Simulation summary

Q: What does G0W0 from r2SCAN give for Ho₂O₂Se (P3̄m1, #164) (remark: 4f levels left out)?
A: The calculated smallest direct gap from G₀W₀, neglecting the electron–hole interaction is 3.98 eV.

Task: estimate the G0W0 from r2SCAN result for zinc germanate (R3̄, #148).
Answer: calculated smallest direct gap from G₀W₀, neglecting the electron–hole interaction 4.92 eV

Task: estimate the G0W0 from r2SCAN result for A-type Pr2O3 (P-3m1) (remark: 4f levels left out).
Answer: calculated smallest direct gap from G₀W₀, neglecting the electron–hole interaction 6.07 eV

Q: What does G0W0 from r2SCAN give for RbHoBr₄ (C2/c, #15) (remark: 4f levels left out)?
A: The calculated smallest direct gap from G₀W₀, neglecting the electron–hole interaction is 7.30 eV.

Q: What does G0W0 from r2SCAN give for B1 calcium polonide?
A: The calculated smallest direct gap from G₀W₀, neglecting the electron–hole interaction is 3.14 eV.

Q: What does G0W0 from r2SCAN give for spinel ZnGa2O4 (Fd-3m)?
A: The calculated smallest direct gap from G₀W₀, neglecting the electron–hole interaction is 5.32 eV.

Q: What does G0W0 from r2SCAN give for Hf₃SiO₈ (I4̄2m, #121) (gap: G0W0)?
A: The calculated smallest direct gap from G₀W₀, neglecting the electron–hole interaction is 7.19 eV.

Q: What does G0W0 from r2SCAN give for alpha-Bi2O3 (P21/c)?
A: The calculated smallest direct gap from G₀W₀, neglecting the electron–hole interaction is 3.66 eV.

Task: estimate the G0W0 from r2SCAN result for PrGeO (R-3m) (remark: 4f levels left out).
Answer: calculated smallest direct gap from G₀W₀, neglecting the electron–hole interaction 1.42 eV

Task: estimate the G0W0 from r2SCAN result for Hf₃SnO₈ (P1, #1) (gap: G0W0).
Answer: calculated smallest direct gap from G₀W₀, neglecting the electron–hole interaction 5.84 eV

Q: What does G0W0 from r2SCAN give for Hf₂TiO₆ (Pbcn, #60) (gap: G0W0)?
A: The calculated smallest direct gap from G₀W₀, neglecting the electron–hole interaction is 5.51 eV.

Task: estimate the G0W0 from r2SCAN result for cubic magnesium phosphide.
Answer: calculated smallest direct gap from G₀W₀, neglecting the electron–hole interaction 2.77 eV

Q: What does G0W0 from r2SCAN give for ZnGeTeO₆ (P312, #149)?
A: The calculated smallest direct gap from G₀W₀, neglecting the electron–hole interaction is 4.77 eV.

Task: estimate the G0W0 from r2SCAN result for hexagonal Sm(OH)₃ (remark: 4f levels left out).
Answer: calculated smallest direct gap from G₀W₀, neglecting the electron–hole interaction 6.67 eV

Task: estimate the G0W0 from r2SCAN result for SrSnGeO₅ (P1̄, #2) (gap: G0W0).
Answer: calculated smallest direct gap from G₀W₀, neglecting the electron–hole interaction 5.30 eV

Q: What does G0W0 from r2SCAN give for BaGeTeO6 (P312) (gap: G0W0)?
A: The calculated smallest direct gap from G₀W₀, neglecting the electron–hole interaction is 6.23 eV.

Q: What does G0W0 from r2SCAN give for double perovskite Cs₂NaHoCl₆ (remark: 4f levels left out)?
A: The calculated smallest direct gap from G₀W₀, neglecting the electron–hole interaction is 8.66 eV.

Q: What does G0W0 from r2SCAN give for RhBO₃ (R3̄c, #167)?
A: The calculated smallest direct gap from G₀W₀, neglecting the electron–hole interaction is 2.88 eV.

Task: estimate the G0W0 from r2SCAN result for Ba2InTaO6 (Fm-3m).
Answer: calculated smallest direct gap from G₀W₀, neglecting the electron–hole interaction 6.42 eV

Task: estimate the G0W0 from r2SCAN result for praseodymium borate (Pnma, #62) (remark: 4f levels left out).
Answer: calculated smallest direct gap from G₀W₀, neglecting the electron–hole interaction 7.58 eV

Q: What does G0W0 from r2SCAN give for Cs₃BiO₃ (P2₁3, #198)?
A: The calculated smallest direct gap from G₀W₀, neglecting the electron–hole interaction is 5.17 eV.

Q: What does G0W0 from r2SCAN give for CaZnF4 (I41/a)?
A: The calculated smallest direct gap from G₀W₀, neglecting the electron–hole interaction is 9.98 eV.

Q: What does G0W0 from r2SCAN give for indium tellurate (P321, #150)?
A: The calculated smallest direct gap from G₀W₀, neglecting the electron–hole interaction is 3.74 eV.

Task: estimate the G0W0 from r2SCAN result for tetragonal BTO.
Answer: calculated smallest direct gap from G₀W₀, neglecting the electron–hole interaction 3.92 eV